DFT results

DFT (r2SCAN) gives Mg16AuAl12 in Cm an average Bader volume per Mg atom of 8.0 Å3, an average Bader volume per Au atom of 40.2 Å3 and an average Bader volume per Al atom of 33.0 Å3.